Simulation summary

At the scalar-relativistic CCSD(T) level, the S + Bi system (two neutral atoms in free space) (collision: head-on, energy: CM frame, electronic state: lowest found) (remark: not checked against measurements; lacks spin-orbit coupling, which matters here) shows a distance of closest approach (at 1 eV) of 1.853 Å, a distance of closest approach (at 3 eV) of 1.782 Å, a distance of closest approach (at 10 eV) of 1.629 Å, a distance of closest approach (at 30 eV) of 1.415 Å and a distance of closest approach (at 100 eV) of 1.124 Å.
According to scalar-relativistic CCSD(T), the Ag + Pb system (two neutral atoms in free space) (collision: head-on, energy: CM frame, electronic state: lowest found) (remark: not checked against measurements) has a distance of closest approach (at 300 eV) of 1.022 Å.
At the scalar-relativistic LDA level, the Ni + Br system (two neutral atoms in free space) (collision: head-on, energy: CM frame, electronic state: lowest found) (remark: not checked against measurements) shows a distance of closest approach (at 1000 eV) of 0.574 Å and a distance of closest approach (at 3000 eV) of 0.3994 Å.
At the scalar-relativistic r2SCAN level, an isolated pair of neutral Hg and Tl atoms (lowest electronic state found, head-on collision, by centre-of-mass energy) (remark: not checked against measurements; lacks spin-orbit coupling, which matters here) shows a distance of closest approach (at 1 eV) of 2.327 Å, a distance of closest approach (at 3 eV) of 2.133 Å, a distance of closest approach (at 10 eV) of 1.876 Å, a distance of closest approach (at 30 eV) of 1.622 Å and a distance of closest approach (at 100 eV) of 1.333 Å.
According to scalar-relativistic r2SCAN, the V + Rb system (two neutral atoms in free space) (collision: head-on, energy: CM frame, electronic state: lowest found) (remark: not checked against measurements; r2SCAN's free V atom has a configuration that isn't the lowest in CCSD(T)) has a distance of closest approach (at 1 eV) of 2.188 Å, a distance of closest approach (at 3 eV) of 1.930 Å, a distance of closest approach (at 10 eV) of 1.626 Å, a distance of closest approach (at 30 eV) of 1.351 Å, a distance of closest approach (at 100 eV) of 1.057 Å and a distance of closest approach (at 300 eV) of 0.810 Å.
According to scalar-relativistic Hartree-Fock, the Cs + Lu system (two neutral atoms in free space) (collision: head-on, energy: CM frame, electronic state: lowest found) (remark: not checked against measurements) has a distance of closest approach (at 1 eV) of 2.823 Å, a distance of closest approach (at 3 eV) of 2.465 Å, a distance of closest approach (at 10 eV) of 2.045 Å, a distance of closest approach (at 30 eV) of 1.670 Å, a distance of closest approach (at 100 eV) of 1.302 Å and a distance of closest approach (at 300 eV) of 1.010 Å.
At the scalar-relativistic ωB97M-V level, the F + Pb system (two neutral atoms in free space) (collision: head-on, energy: CM frame, electronic state: lowest found) (remark: not checked against measurements; lacks spin-orbit coupling, which matters here) shows a distance of closest approach (at 1 eV) of 1.549 Å, a distance of closest approach (at 3 eV) of 1.499 Å, a distance of closest approach (at 10 eV) of 1.383 Å, a distance of closest approach (at 30 eV) of 1.215 Å and a distance of closest approach (at 100 eV) of 0.978 Å.
According to scalar-relativistic CCSD(T), an isolated pair of neutral He and Sr atoms (lowest electronic state found, head-on collision, by centre-of-mass energy) (remark: not checked against measurements) has a distance of closest approach (at 1000 eV) of 0.2491 Å and a distance of closest approach (at 3000 eV) of 0.1414 Å.
According to scalar-relativistic CCSD(T), an isolated pair of neutral Zr and Bi atoms (lowest electronic state found, head-on collision, by centre-of-mass energy) (remark: not checked against measurements) has a distance of closest approach (at 1000 eV) of 0.745 Å and a distance of closest approach (at 3000 eV) of 0.541 Å.
According to scalar-relativistic Hartree-Fock, the Mg + Mn system (two neutral atoms in free space) (collision: head-on, energy: CM frame, electronic state: lowest found) (remark: not checked against measurements) has a distance of closest approach (at 1000 eV) of 0.425 Å and a distance of closest approach (at 3000 eV) of 0.2773 Å.
According to scalar-relativistic CCSD(T), an isolated pair of neutral Sb and Pb atoms (lowest electronic state found, head-on collision, by centre-of-mass energy) (remark: not checked against measurements) has a distance of closest approach (at 300 eV) of 1.046 Å.
At the scalar-relativistic LDA level, the K + Cd system (two neutral atoms in free space) (collision: head-on, energy: CM frame, electronic state: lowest found) (remark: not checked against measurements) shows a distance of closest approach (at 1000 eV) of 0.589 Å and a distance of closest approach (at 3000 eV) of 0.3999 Å.
According to scalar-relativistic ωB97M-V, an isolated pair of neutral Mg and Lu atoms (lowest electronic state found, head-on collision, by centre-of-mass energy) (remark: not checked against measurements) has a distance of closest approach (at 1000 eV) of 0.534 Å and a distance of closest approach (at 3000 eV) of 0.3677 Å.
According to scalar-relativistic Hartree-Fock, the Sb + Lu system (two neutral atoms in free space) (collision: head-on, energy: CM frame, electronic state: lowest found) (remark: not checked against measurements) has a distance of closest approach (at 1 eV) of 2.284 Å, a distance of closest approach (at 3 eV) of 2.128 Å, a distance of closest approach (at 10 eV) of 1.864 Å, a distance of closest approach (at 30 eV) of 1.572 Å, a distance of closest approach (at 100 eV) of 1.256 Å and a distance of closest approach (at 300 eV) of 0.985 Å.
At the scalar-relativistic PBE0 level, the B + Tc system (two neutral atoms in free space) (collision: head-on, energy: CM frame, electronic state: lowest found) (remark: not checked against measurements) shows a distance of closest approach (at 1 eV) of 1.323 Å, a distance of closest approach (at 3 eV) of 1.273 Å, a distance of closest approach (at 10 eV) of 1.161 Å, a distance of closest approach (at 30 eV) of 1.002 Å, a distance of closest approach (at 100 eV) of 0.783 Å and a distance of closest approach (at 300 eV) of 0.578 Å.
At the scalar-relativistic CCSD(T) level, an isolated pair of neutral Fe and Pd atoms (lowest electronic state found, head-on collision, by centre-of-mass energy) (remark: not checked against measurements; less sure, as one determinant describes the pair poorly) shows a distance of closest approach (at 1 eV) of 1.768 Å, a distance of closest approach (at 3 eV) of 1.676 Å, a distance of closest approach (at 10 eV) of 1.506 Å and a distance of closest approach (at 30 eV) of 1.287 Å.
According to scalar-relativistic MP2, the He + Na system (two neutral atoms in free space) (collision: head-on, energy: CM frame, electronic state: lowest found) (remark: not checked against measurements) has a distance of closest approach (at 1 eV) of 1.580 Å, a distance of closest approach (at 3 eV) of 1.289 Å, a distance of closest approach (at 10 eV) of 1.008 Å, a distance of closest approach (at 30 eV) of 0.756 Å, a distance of closest approach (at 100 eV) of 0.4542 Å and a distance of closest approach (at 300 eV) of 0.2724 Å.
According to scalar-relativistic LDA, the F + Na system (two neutral atoms in free space) (collision: head-on, energy: CM frame, electronic state: lowest found) (remark: not checked against measurements) has a distance of closest approach (at 1000 eV) of 0.3053 Å and a distance of closest approach (at 3000 eV) of 0.1749 Å.
According to scalar-relativistic PBE0, the C + Ge system (two neutral atoms in free space) (collision: head-on, energy: CM frame, electronic state: lowest found) (remark: not checked against measurements) has a distance of closest approach (at 1 eV) of 1.365 Å, a distance of closest approach (at 3 eV) of 1.301 Å, a distance of closest approach (at 10 eV) of 1.171 Å, a distance of closest approach (at 30 eV) of 0.989 Å, a distance of closest approach (at 100 eV) of 0.746 Å and a distance of closest approach (at 300 eV) of 0.545 Å.
According to scalar-relativistic LDA, the As + Kr system (two neutral atoms in free space) (collision: head-on, energy: CM frame, electronic state: lowest found) (remark: not checked against measurements) has a distance of closest approach (at 1000 eV) of 0.612 Å and a distance of closest approach (at 3000 eV) of 0.4265 Å.
At the scalar-relativistic ωB97M-V level, the Fe + Kr system (two neutral atoms in free space) (collision: head-on, energy: CM frame, electronic state: lowest found) (remark: not checked against measurements) shows a distance of closest approach (at 1 eV) of 2.315 Å, a distance of closest approach (at 3 eV) of 1.928 Å, a distance of closest approach (at 10 eV) of 1.595 Å, a distance of closest approach (at 30 eV) of 1.314 Å, a distance of closest approach (at 100 eV) of 1.030 Å and a distance of closest approach (at 300 eV) of 0.801 Å.
At the scalar-relativistic CCSD(T) level, the Be + La system (two neutral atoms in free space) (collision: head-on, energy: CM frame, electronic state: lowest found) (remark: not checked against measurements) shows a distance of closest approach (at 1 eV) of 2.016 Å, a distance of closest approach (at 10 eV) of 1.433 Å, a distance of closest approach (at 30 eV) of 1.153 Å, a distance of closest approach (at 100 eV) of 0.843 Å, a distance of closest approach (at 300 eV) of 0.600 Å and a distance of closest approach (at 1000 eV) of 0.3841 Å.
According to scalar-relativistic LDA, the Te + La system (two neutral atoms in free space) (collision: head-on, energy: CM frame, electronic state: lowest found) (remark: not checked against measurements) has a distance of closest approach (at 1 eV) of 2.062 Å, a distance of closest approach (at 3 eV) of 2.003 Å, a distance of closest approach (at 10 eV) of 1.859 Å, a distance of closest approach (at 30 eV) of 1.630 Å, a distance of closest approach (at 100 eV) of 1.310 Å and a distance of closest approach (at 300 eV) of 1.017 Å.
At the scalar-relativistic ωB97M-V level, an isolated pair of neutral Al and In atoms (lowest electronic state found, head-on collision, by centre-of-mass energy) (remark: not checked against measurements) shows a distance of closest approach (at 1 eV) of 2.012 Å, a distance of closest approach (at 3 eV) of 1.855 Å, a distance of closest approach (at 10 eV) of 1.590 Å, a distance of closest approach (at 30 eV) of 1.304 Å, a distance of closest approach (at 100 eV) of 1.015 Å and a distance of closest approach (at 300 eV) of 0.781 Å.